Calculated properties

[LAK on r²SCAN geometries] a-InGaZnO4 at a low density of 5.24 g/cm³, O atom (neighbours Zn at 1.96 Å (which has 4 O), Ga at 1.97 Å (4 O), Zn at 2.12 Å (3 O), In at 2.32 Å (4 O); 3.11 Å from the defect) at an O vacancy (charge +1; the missing O was bonded to 1 In and 3 Zn; nearest metals In at 1.9 Å, Zn at 2.3 Å, Zn at 2.3 Å, Zn at 2.5 Å and Ga at 3.8 Å) (remark: not checked against measurements; a learned potential made the glass; this form is never the stable one in HSE06): oxygen-17 isotropic hyperfine coupling (HFC) = -120 MHz, oxygen-17 principal hyperfine parameter A of smallest magnitude = -106 MHz, principal ¹⁷O hyperfine coupling constant of intermediate magnitude = -106 MHz, largest-magnitude principal component of the oxygen-17 hyperfine interaction = -147 MHz